double perovskite Sr2ZnTeO6 (#87) was studied in r2SCAN meta-GGA, where its largest principal effective mass of holes equals 2.619 m_e and its splitting between the top two valence bands at the VBM equals 0.31 eV. Within DFT (PBE), LiHf2N3 (#71) is found to have an E_form of -1.41 eV atom⁻¹. Zr4RuPt (#97) was studied in DFT-LDA, where its E_form equals -0.57 eV atom⁻¹. Within r2SCAN meta-GGA, Zr3Mo3SiP2 (#189) is found to have a magnetic moment per atom of 0.00 μ_B/atom.